Computed values

We ran r2SCAN on CsLuO2 (P6_3/mmc) and found that its B_0 is 92 GPa.